First-principles data

With HSE06, we obtain for Hf<sub>2</sub>Ti<sub>2</sub>CN<sub>3</sub> in P4mm (remark: without LO-TO splitting) a maximum zone-center phonon frequency (no LO-TO splitting) of 682 cm⁻¹.
With PET-MAD-S 1.6 (machine-learned potential), we obtain for TiTaMnNi in F-43m (-1% equibiaxial strain in (001)) (remark: without LO-TO splitting) a maximum zone-center phonon frequency (no LO-TO splitting) of 256 cm⁻¹.
Calculations on La4Mg3Ga in R-3m (at 2 GPa) with PET-OMAD-S (machine-learned potential) (remark: without LO-TO splitting) yield a maximum zone-center phonon frequency (no LO-TO splitting) of 213 cm⁻¹.
With PBEsol, we obtain for Cu<sub>4</sub>Si in I4/m (+2.25% strain along the [001] axis, no transverse cell relaxation) (remark: without LO-TO splitting) a maximum zone-center phonon frequency (no LO-TO splitting) of 270 cm⁻¹.
Calculations on InGa7Se6S2 in P3m1 with PET-OMAD-S+D3(BJ) (machine-learned potential) (remark: without LO-TO splitting) yield a maximum zone-center phonon frequency (no LO-TO splitting) of 327 cm⁻¹.
Calculations on FeIrSi<sub>2</sub> in P4/mmm with HSE06 (remark: doubtful: the cells may be in different spin or electronic states, so their differences needn't come from the stated change; without LO-TO splitting) yield a maximum zone-center phonon frequency (no LO-TO splitting) of 331 cm⁻¹.
Calculations on Hf<sub>4</sub>ZnInN<sub>2</sub> in P-6m2 with PBEsol (remark: without LO-TO splitting) yield a maximum zone-center phonon frequency (no LO-TO splitting) of 550 cm⁻¹.
With PET-OMat-S (machine-learned potential), we obtain for Ti2Se3 in R-3c (remark: without LO-TO splitting) a maximum zone-center phonon frequency (no LO-TO splitting) of 318 cm⁻¹.
Calculations on NOClF<sub>4</sub> in I4cm (at 4.5 gigapascals) with PET-OMAD-S+D3(BJ) (machine-learned potential) (remark: without LO-TO splitting) yield a maximum zone-center phonon frequency (no LO-TO splitting) of 2232 cm⁻¹.
Calculations on Hg3PI3 in Pm with HSE06 (remark: without LO-TO splitting) yield a maximum zone-center phonon frequency (no LO-TO splitting) of 335 cm⁻¹.
Calculations on CaSr2Sb2 in P-3m1 with LDA (remark: without LO-TO splitting) yield a maximum zone-center phonon frequency (no LO-TO splitting) of 149 cm⁻¹.
With PBEsol, we obtain for ordered BeHg<sub>2</sub>Te<sub>0.5</sub>Se<sub>2.5</sub> in Cm (-4.5% equibiaxial strain in (001), other strain components zero) (remark: without LO-TO splitting) a maximum zone-center phonon frequency (no LO-TO splitting) of 570 cm⁻¹.